| crystal | space group | system | theory | remark | result |
|---|---|---|---|---|---|
| Mo3Ni2N | P4132 | S substituting for N, 1 in 4 | HSE06 hybrid DFT | - | substitution energy E_sub 2.58 eV |
| Ag₃KNa₂P₂ | R-3m | neutral interstitial H, 32 atoms per supercell | HSE06 hybrid DFT | - | calculated widest band gap in the vicinity of the Fermi level 0.896 eV; calculated gap between the highest occupied and lowest unoccupied levels 0.000 eV |
| Cu₂HfSe₃ | P-1 | I atom occupying a Se lattice site (next to 3 Cu and 3 Hf), substituted fraction x = 1/12 | HSE06 hybrid DFT | doubtful: it includes the strain energy of another functional's geometry | substitution energy E_sub 1.89 eV |
| SSeTa | - | sheet | r2SCAN meta-GGA | doubtful | work function Φ 5.84 eV |
| RhCo2 | P4/nmm | - | SevenNet-l3i5 (machine-learned potential) | - | modulus of rigidity (Hill average) 103.6 GPa; Young's modulus (Voigt–Reuss–Hill average) 273.4 GPa; elastic modulus C11 358.6 GPa; elastic modulus C12 140.4 GPa; elastic modulus C13 239.9 GPa; elastic modulus C33 362.9 GPa |
| Ca₄IrO₆ | R-3c | Cd atom occupying an Ir lattice site, substituted fraction x = 1/4 | AK13 | - | net μ_spin per cell 5 μ_B; maximum site-projected spin moment 1.095 μ_B |
| AuSb₂Sn₄ (100) | C2/m | film thickness 17.8 Å | DFT (PBEsol) | - | work function Φ 4.28 eV |
| AgHfNb (001) | P4/nmm | film thickness 9.6 Å | r2SCAN+D3(BJ)-ATM+SOC | - | mean density of states in a window of roughly ±0.2 eV centred on E_F 1.340 states/eV per atom |
| IrMg₂Zn₂ | C2/c | - | r2SCAN meta-GGA | - | atomic volume 15.5 A^3/atom |
| MgSe₂TeZn₂ (010) | Cm | film thickness 4.2 Å | r2SCAN meta-GGA | - | VBM depth below vacuum 6.08 eV |
| Ba₅Co₅O₁₄ | P-3m1 | F atom occupying an O lattice site (site 1 of 3), substituted fraction x = 1/14 | HSE06 hybrid DFT | - | calculated widest band gap in the vicinity of the Fermi level 1.978 eV; calculated gap between the highest occupied and lowest unoccupied levels 1.978 eV; net μ_spin per cell 10 μ_B; maximum site-projected spin moment 3.099 μ_B |
| Au₃Cu₂ | Fmmm | - | SevenNet-0 (machine-learned potential) | - | atomic volume 15.6 A^3/atom |